Calculated properties

## orthorhombic ScGaAl2N4 (Cmmm, No. 65), neutral antisite Al on the Ga sublattice (AlGa), 32-atom cell, chemical potentials of the pure elements
PBEsol results
defect formation energy: -2.53 eV

## Mg5CuZn4 (P4/mmm), neutral Mg vacancy (site 3 of 3), 40-atom cell, from the pure elements
HSE06 results
remark: doubtful: it includes the strain energy of another functional's geometry
defect formation energy: 0.73 eV

## monoclinic Mg6Pd5Sn (C2/m, No. 12), neutral Pd vacancy defect (VPd) (site 3 of 3), 24-atom cell, chemical potentials of the pure elements
OFR2 results
remark: doubtful: it includes the strain energy of another functional's geometry
defect formation energy: 1.32 eV

## monoclinic Cd3Zn3TeS3Se2 (Cm, No. 8), neutral S vacancy defect (VS) (site 3 of 3), 36-atom cell, chemical potentials of the pure elements
MACE-MPA-0+D3(BJ) (machine-learned potential) results
defect formation energy: 2.61 eV

## Hf3PtSe8 (C2/m), neutral Se vacancy (site 3 of 4), 36-atom cell, from the pure elements
PBEsol results
remark: doubtful: it includes the strain energy of another functional's geometry
defect formation energy: 2.78 eV

## Cs3RbCu2P2 (Pm), neutral Rb vacancy, 32-atom cell, from the pure elements
PET-OMat-S (machine-learned potential) results
defect formation energy: 0.20 eV

## monoclinic MnAuO3 (P2_1/m, No. 11), neutral O vacancy defect (VO) (next to 1 Au and 2 Mn), 30-atom cell, chemical potentials of the pure elements
PBEsol results
remark: not the ground state; doubtful: it relaxed to a cell whose proportions differ from the given one's by over 8%
defect formation energy: 2.43 eV

## Cs2NiP2S6 (P21/c), neutral P-on-Ni antisite, 44-atom cell, from the pure elements
PET-OMat-S (machine-learned potential) results
defect formation energy: 1.03 eV

## rhombohedral In3Ga3Al2As8 (R3m, No. 160), neutral antisite In on the Ga sublattice (InGa) (site 1 of 3), 64-atom cell, chemical potentials of the pure elements
MACE-MPA-0 (machine-learned potential) results
defect formation energy: 0.22 eV

## tetragonal HfRu2FeC (P4/mmm, No. 123), neutral Ru vacancy defect (VRu), 30-atom cell, chemical potentials of the pure elements
vdW-DF-cx results
remark: doubtful: it includes the strain energy of another functional's geometry
defect formation energy: 1.61 eV

## rhombohedral Sr2ScRuO6 (R-3, No. 148), neutral O vacancy defect (VO), 30-atom cell, chemical potentials of the pure elements
PBEsol results
remark: not the ground state
defect formation energy: 3.71 eV

## LaZnAl (Imm2), neutral La vacancy (site 1 of 2), 24-atom cell, from the pure elements
PET-MAD-S 1.6 (machine-learned potential) results
defect formation energy: 2.74 eV

## monoclinic CaPt2Zn (C2/m, No. 12), neutral H in an interstitial position (H_i), 36-atom cell, chemical potentials of the pure elements
PBEsol results
remark: doubtful: it relaxed to a cell whose proportions differ from the given one's by over 8%
defect formation energy: 0.03 eV

## cubic Ir3InB (Pm-3m, No. 221), neutral In vacancy defect (VIn), 40-atom cell, chemical potentials of the pure elements
optB88-vdW results
remark: doubtful: it includes the strain energy of another functional's geometry
defect formation energy: 2.40 eV

## rhombohedral K2BaMo2O8 (R-3m, No. 166), neutral O vacancy defect (VO) (2-fold site), 26-atom cell, chemical potentials of the pure elements
r²SCAN results
defect formation energy: 5.14 eV

## Cs2AuBi (Cmcm), neutral Cs interstitial, 32-atom cell, from the pure elements
r²SCAN results
remark: doubtful
defect formation energy: 1.15 eV

## tetragonal YRhAl5 (P4/mmm, No. 123), neutral Rh vacancy defect (VRh), 56-atom cell, chemical potentials of the pure elements
MACE-MPA-0 (machine-learned potential) results
defect formation energy: 3.44 eV

## tetragonal CaLa2InO (P4/mmm, No. 123), neutral antisite Ca on the La sublattice (CaLa), 30-atom cell, chemical potentials of the pure elements
SevenNet-l3i5 (machine-learned potential) results
defect formation energy: 0.02 eV

## monoclinic W3Si5C8 (Cm, No. 8), neutral antisite Si on the C sublattice (SiC) (site 4 of 8), 32-atom cell, chemical potentials of the pure elements
vdW-DF results
remark: doubtful: it includes the strain energy of another functional's geometry
defect formation energy: 3.16 eV

## monoclinic Li4Ca3Si2N6 (C2/m, No. 12), neutral Li vacancy defect (VLi), 30-atom cell, chemical potentials of the pure elements
r2SCAN+D3(BJ)-ATM results
remark: doubtful: it includes the strain energy of another functional's geometry
defect formation energy: 2.69 eV

## monoclinic InGa2AlAs4 (C2/m, No. 12), neutral antisite As on the Ga sublattice (AsGa), 32-atom cell, chemical potentials of the pure elements
r²SCAN results
defect formation energy: 0.53 eV

## LaAuBi (P63/mmc), neutral Au vacancy, 36-atom cell, from the pure elements
HSE06 results
remark: doubtful: it includes the strain energy of another functional's geometry
defect formation energy: 0.86 eV

## monoclinic AuCuSi2 (P2/m, No. 10), neutral antisite Si on the Au sublattice (SiAu), 32-atom cell, chemical potentials of the pure elements
HSE06 results
remark: doubtful: it includes the strain energy of another functional's geometry
defect formation energy: 1.93 eV

## Ni9SiSb2 (P4/mmm), neutral Sb-on-Si antisite, 48-atom cell, from the pure elements
r2SCAN-L results
remark: doubtful: it includes the strain energy of another functional's geometry
defect formation energy: 1.52 eV

## trigonal Zr2TiS2Se4 (P3m1, No. 156), neutral F in an interstitial position (F_i), 36-atom cell, chemical potentials of the pure elements
r2SCAN+D3(BJ) results
defect formation energy: -1.89 eV

## monoclinic Mg2Zn5O7 (Cm, No. 8), neutral O vacancy defect (VO) (site 4 of 7), 28-atom cell, chemical potentials of the pure elements
MACE-MPA-0 (machine-learned potential) results
defect formation energy: 4.72 eV

## Ga8P7As (R3), neutral P vacancy (site 1 of 3), 32-atom cell, from the pure elements
LDA results
remark: doubtful: it includes the strain energy of another functional's geometry
defect formation energy: 2.53 eV

## tetragonal Ba2AuGa3Al4 (P-4m2, No. 115), neutral antisite Al on the Ga sublattice (AlGa) (4-fold site), 30-atom cell, chemical potentials of the pure elements
BEEF-vdW results
remark: doubtful: it includes the strain energy of another functional's geometry
defect formation energy: 0.20 eV

## tetragonal HfFePdAl (I-4m2, No. 119), neutral Pd vacancy defect (VPd), 32-atom cell, chemical potentials of the pure elements
r²SCAN results
remark: doubtful: the run may have ended in a false, metastable or unconverged electronic or spin state
defect formation energy: 2.20 eV

## trigonal W3MoS4Se2Te2 (P3m1, No. 156), neutral antisite Se on the S sublattice (SeS) (site 3 of 4), 48-atom cell, chemical potentials of the pure elements
r2SCAN+rVV10 results
remark: doubtful: it includes the strain energy of another functional's geometry
defect formation energy: 0.46 eV

## rhombohedral TiNb2Ru4Al (R-3m, No. 166), neutral antisite Ru on the Al sublattice (RuAl), 32-atom cell, chemical potentials of the pure elements
PET-MAD-S 1.6 (machine-learned potential) results
defect formation energy: 2.63 eV

## CuH3NCl (I213), neutral N-on-Cl antisite, 48-atom cell, from the pure elements
HSE06 results
remark: doubtful: it includes the strain energy of another functional's geometry
defect formation energy: 5.47 eV